| compound | space group | system | functional | remark | result |
|---|---|---|---|---|---|
| ZnTe | - | interstitial Be (Be(i)) diffusion, 2+ charge state | HSE06 | this method missed its lab check | 3D migration barrier 0.82 eV |
| Si2N2O | Cmc21 | Fe migration by the interstitial mechanism, orthorhombic, charge +2, unpaired electrons: 4 | r2SCAN | - | barrier to migration in the [0 0 1] direction 0.64 eV |
| α-quartz SiO2 | P3221 | interstitial Na (Na(i)) diffusion, 1+ charge state | HSE06 | - | barrier to migration in the [0 0 1] direction 0.12 eV |
| garnet Y3Al5O12 | Ia-3d | interstitial Ti (Ti(i)) diffusion, 2+ charge state, unpaired electrons: 2 | r2SCAN | - | 3D migration barrier 0.90 eV |
| α-quartz GeO2 | - | interstitial In (In(i)) diffusion, 3+ charge state | RPA+ on HSE06's orbitals | this method missed its lab check | ΔEm ([0 0 1] direction) 0.42 eV |
| Ir | - | interstitial O (O(i)) diffusion | r2SCAN | - | 3D migration barrier 2.55 eV |
| InSbS3 | Pnma | vacancy-mediated In self-diffusion, ion charge: 3, path: the easiest | HSE06 on a learned potential's paths | - | migration energy 1.23 eV |
| hexagonal BN | P63/mmc | interstitial Ge (Ge(i)) diffusion, 2+ charge state | HSE06 | - | E_mig within the (0 0 1) plane 0.55 eV |